DFT results

Within r²SCAN+rVV10, PaRbF<sub>6</sub> in Cmme is found to have a density of 5.12 g/cm³ and a cohesive energy of 5.54 eV/atom.

Within r²SCAN+rVV10, Na2Sr(OH)2S·6H2O in Pm is found to have a density of 2.09 g/cm³, an energy above competing phases of 47 meV/atom and a cohesive energy of 3.67 eV/atom.

Co19O20 in P-1 was studied in r²SCAN+U, where its density equals 6.27 g/cm³.

Within r²SCAN+rVV10, CuSe<sub>2</sub>Cl in P2<sub>1</sub>/c is found to have a density of 4.58 g/cm³, an energy above competing phases of -24 meV/atom and a cohesive energy of 3.09 eV/atom.

Within DFT (PBE), Al<sub>3</sub>Ni<sub>4</sub>Ti<sub>2</sub> in R-3m is found to have a density of 5.53 g/cm³, an energy above competing phases of 56 meV/atom, a cohesive energy of 4.99 eV/atom and a states at Fermi level of 0.63 per eV per atom.

OsCuAl3 in P3m1 was studied in DFT (r2SCAN), where its density equals 7.24 g/cm³, its energy above competing phases equals 105 meV/atom, its cohesive energy equals 4.93 eV/atom and its states at Fermi level equals 0.42 per eV per atom.

Pd2B in Pnnm was studied in DFT (r2SCAN), where its density equals 9.76 g/cm³, its energy above competing phases equals -32 meV/atom, its cohesive energy equals 5.07 eV/atom and its states at Fermi level equals 0.26 per eV per atom. As measured, it has a density of 9.93 g/cm³ (anti-CaCl2 type, calculated from lattice constants, X-ray).

Within r²SCAN+U+rVV10, Mn<sub>7</sub>F<sub>18</sub> in R-3 is found to have a density of 3.75 g/cm³ and an energy above competing phases of 31 meV/atom.

Within DFT (r2SCAN), WMnSr<sub>2</sub>O<sub>6</sub> in R-3 is found to have a density of 6.58 g/cm³, an energy above competing phases of -36 meV/atom and a cohesive energy of 5.97 eV/atom. As measured, WMnSr2O6 (cubic, (NH4)3FeF6 type, Fm-3m) has a density of 6.59 g/cm³ (calculated from lattice constant).

Within DFT (r2SCAN), BeNi<sub>3</sub>V<sub>3</sub>Si<sub>2</sub> in P-62m is found to have a density of 6.27 g/cm³, an energy above competing phases of 89 meV/atom, a cohesive energy of 5.02 eV/atom and a states at Fermi level of 0.65 per eV per atom.

Sn<sub>7</sub>Ru<sub>3</sub> in Im-3m was studied in DFT (r2SCAN), where its density equals 9.08 g/cm³, its energy above competing phases equals -53 meV/atom, its cohesive energy equals 4.34 eV/atom and its states at Fermi level equals 0.42 per eV per atom.

Within DFT (r2SCAN), MoMgLaKO<sub>6</sub> in P2<sub>1</sub>/m is found to have a density of 5.28 g/cm³, an energy above competing phases of 9 meV/atom and a cohesive energy of 5.73 eV/atom.

Within DFT (r2SCAN), BiRuMgLu in F-43m is found to have a density of 10.74 g/cm³, an energy above competing phases of 421 meV/atom, a cohesive energy of 3.75 eV/atom and a states at Fermi level of 0.37 per eV per atom.

anhydrous beryllium sulfate in Pc was studied in DFT (r2SCAN), where its density equals 2.54 g/cm³, its energy above competing phases equals -183 meV/atom and its cohesive energy equals 5.00 eV/atom. In experiments on BeSO4 (tetragonal, I-4), the density is 2.443 g/cm³ (298 K).

MoAg<sub>2</sub>S<sub>4</sub> in I-42m was studied in DFT (PBE), where its density equals 3.66 g/cm³, its energy above competing phases equals 98 meV/atom and its cohesive energy equals 3.69 eV/atom.

Within r²SCAN+D4, GaZn<sub>2</sub>SbN<sub>4</sub> in Pmn2<sub>1</sub> is found to have a density of 6.39 g/cm³ and an energy above competing phases of 8 meV/atom.